Calculated properties

[TASK] an O vacancy near the interface of amorphous ZrO2 on amorphous Al2O3, 1.1 Å into the amorphous Al2O3 from interface 2, at a site bonded to 2 Al + 1 Zr (remark: one site in one model; shallow levels aren't counted; a lower structure may be missing): stable charge with the Fermi level at the VBM of amorphous ZrO2 = 2 e, stable charge with the Fermi level at the CBM of amorphous ZrO2 = 0.00 e
[TASK] interstitial H near the interface of amorphous ZrO2 on amorphous SiO2, 4.6 Å into the amorphous ZrO2 from interface 1, bonded to 1 O at charge +1, bonded to 3 Zr at charge -1 (remark: one site in one model; shallow levels aren't counted; its depth differs with its charge): stable charge with the Fermi level at the VBM of amorphous ZrO2 = 1 e, stable charge with the Fermi level at the CBM of amorphous ZrO2 = -1 e